Simulation summary

When a surface Ge atom (bonded to 3 Ge, and to O of the adsorbate; 0.6 Å below the adsorbate-free surface's top heavy atom) beside the adsorbed product of the step AlMe2(OiPr) → AlMe(OiPr)* + Me* on bare Ge(100) slab with p(2×2) dimer buckling (at a coverage of 0.78/nm²) is calculated with HSE06 ΔSCF on r²SCAN+rVV10 geometries (remark: its lab check passed, but had no case like this; a 3p hole stands in for the 3d one; the product may have lower forms), the core-level Ge 3d5/2 binding energy (from the vacuum level of the adsorbate-free surface, calibrated to one measured line) is 34.40 eV and the core-level Ge 3d5/2 binding-energy shift (relative to the substrate's own line) is 0.58 eV.